Formula  Space group  Case  Theory  Result
hexagonal Cr4InGeC2  P6_3/mmc, #194  -  DFT-r2SCAN  volume 12.8 Å³/atom
cubic ZnCoFe4O8  F-43m, #216  -  r2SCAN+U  volume 10.8 Å³/atom
orthorhombic Fe5Ni5Si6  Amm2, #38  -  DFT-r2SCAN  theoretical band gap 0.00 eV
Zn3In2N4  I4/mmm  -  DFT-r2SCAN  volume 14.3 Å³/atom
triclinic Cu2Au2TiO4  P-1, #2  -  r2SCAN+U  density 9.39 g/cm³; energy above competing phases 99 meV/atom; states at Fermi level 0.19 per eV per atom
orthorhombic ZrVGe2  Cmcm, #63  -  DFT-r2SCAN  density 7.07 g/cm³; energy above competing phases 77 meV/atom; cohesive energy 5.11 eV/atom; states at Fermi level 0.28 per eV per atom
tetragonal MnTaN  P4/nmm, #129  (001) facet  DFT-r2SCAN  surface energy 1.15 J/m2
trigonal CuGe2Sb2  P3m1, #156  -  r2SCAN+rVV10  net magnetic moment 0.00 μB/atom
triclinic GaGeF7  P-1, #2  -  r2SCAN+rVV10  volume 11.3 Å³/atom
cubic TiVRuAl  F-43m, #216  -  DFT-r2SCAN  bulk modulus 175 GPa
tetragonal YCo4Si2  P4_2/mnm, #136  (211) facet  DFT-r2SCAN  surface energy 1.77 J/m2
tetragonal LiPt2Al  I4/mmm, #139  (112) facet  DFT-r2SCAN  surface energy 1.51 J/m2